Calculated properties

1. Ga₅Sb₂AsTe₃ (#25): DFT (PBEsol) formation energy from the elements -0.21 eV per atom
2. La₂Ga₂In₂O (#139): DFT (PBEsol) volume per atom 23.6 Å3/atom
3. CdCr₂TiO₆ (#146): SevenNet-0 (machine-learned potential) (remark: without LO-TO splitting) highest Γ-point phonon frequency 629 cm⁻¹
4. MgZnO2 (R-3m): LDA (VWN) (remark: doubtful: it includes the strain energy of another functional's geometry) energy relative to the Pna21 phase -13.62 meV/atom
5. CsIrF₆ (#166): DFT-LDA D(E) averaged from about 0.2 eV below to about 0.2 eV above EF 0.951 states/eV per atom, electron spin polarization in an energy window around EF -99.99 %, highest spin magnetic moment among all atomic sites 0.861 Bohr magnetons
6. Ba2RhPdSn4 (Amm2), at 1.5 GPa: r2SCAN meta-GGA a-axis length 7.702 Å, length of lattice vector b 4.390 Å, cell length c 12.59 Å, ρ 7.480 g/cm³, mean nearest-neighbour distance 2.905 Å, d_min(Sn–first shell) 2.731 Å
7. MgBeGe₂P₄ (#82), lattice fixed to that of MgBeSi₂P₄: DFT (PBEsol) elastic stiffness constant C33 133.9 GPa, elastic stiffness constant C44 55.52 GPa, Hill-averaged Poisson ratio 0.308, polycrystalline P-wave velocity 6.703 km/s, vt (polycrystal) 3.531 km/s, Debye temperature derived from elastic moduli 443.8 K
8. Ge₂Si₇C (#44): MACE-MPA-0 (machine-learned potential) bulk modulus K 86 GPa
9. Zr₃Ti₃GaBi₂ (#189): DFT-LDA D(E) averaged from about 0.2 eV below to about 0.2 eV above EF 0.362 states/eV per atom
10. SrCaTi₄O₈ (#38): r2SCAN meta-GGA D(E) averaged from about 0.4 eV below to about 0.4 eV above EF 0.414 states/eV per atom
11. Ga₃BN₃As (#8), at a pressure of 9 GPa: r2SCAN meta-GGA volume per atom 11.7 Å3/atom
12. Fe₃GaCd₂ (#123): HSE06 hybrid DFT calculated bandgap energy 0.00 eV
13. Rb₂SiSb₂ (#72), +1% equibiaxial strain in (010), other strain components zero: SOGGA calculated minimum direct band gap 0.726 eV
14. Y₃PdNiCuAl₃ (#174): DFT (PBEsol) D(E) averaged from about 0.2 eV below to about 0.2 eV above EF 0.771 states/eV per atom
15. Co2Pd2Cu3 (Imm2), +2% uniaxial strain along [100]: DFT (PBEsol) distance from Pd to its farthest first-shell neighbor 2.667 Å, mean transverse strain ε_trans -0.672 %
16. In₄AlP₄Sb (#44), at a pressure of 2 GPa: MGGAC (remark: doubtful) imaginary refractive index (589 nm) 0.104